First-principles data

monoclinic Cu₄CdSi₂S₇ [C2] | MACE-MPA-0 (machine-learned potential) | V/N: 18.8 A^3/atom
trigonal B₆NP₄As [P3m1] | DFT (r2SCAN) | harmonic average of the effective mass of holes over crystal directions: 0.334 mₑ
monoclinic VPtSe₃Te [Cm], biaxially strained by +3% in the (100) plane | HSE06+D3(BJ) | largest local magnetic moment (spin contribution): 1.428 Bohr magnetons
tetragonal ordered Ta₀.₅Nb₂.₅W₂Co [I4mm] | PET-OMat-S (machine-learned potential) | min. optical phonon freq. at Γ (imag. as negative): 70.29 1/cm